{"formula": "YLu3S8", "sg": "P1", "xc": "r2SCAN+rVV10", "computed Eg [eV]": 2.14}
{"formula": "B-niobium pentoxide", "xc": "DFT (LDA)", "computed Eg [eV]": 2.58, "expt.": "Nb2O5 (phase not stated): band gap = 3.4 eV (n-type)"}
{"formula": "cubic Hf₄C₃N", "sg": "Pm-3m, cubic", "xc": "DFT-HSE06", "V/N [Å³ per atom]": 12.3}
{"formula": "ZrMoS3Te", "sg": "P3m1", "xc": "rVV10", "remark": "doubtful: two programs disagree under rVV10", "density of states within about 0.2 eV of the Fermi energy [states/eV per atom]": 0.508, "maximum spin magnetic moment on a single atom [μ_B]": 0.273}
{"formula": "CdHfO3", "sg": "R-3", "case": "+2.4% biaxial strain in the (10-10) plane", "xc": "r2SCAN50", "computed Eg [eV]": 7.68}
{"formula": "monoclinic Cd₂HgSe₃", "sg": "Cc, monoclinic", "case": "+1.5% biaxial strain parallel to (001)", "xc": "DFT-PBEsol", "V/N [Å³ per atom]": 28.8}
{"formula": "trigonal Zr₅VC₆", "sg": "P-3m1, trigonal", "case": "fixed Ta₅VC₆ cell", "xc": "DFT-PBEsol", "ρab (phonon-limited, 300 K) [μΩ-cm]": 39.47, "300 K lattice-scattering resistivity along c [μΩ-cm]": 31.30, "dimensionless electron–phonon coupling λel-ph": 0.360, "electron mean free path λ (300 K) [nm]": 8.407}
{"formula": "NiZnTe", "sg": "P4/nmm", "xc": "DFT-PBEsol", "bulk modulus [GPa]": 93}